DFT results

When Nb3TaMo4 (space group P4/mmm) is calculated with HSE06, the volume per atom is 16.4 A^3/atom. We ran r²SCAN+D3(BJ) on Al2AuLiS4 (space group I-4) and found that its ΔEf is -1.16 eV per atom.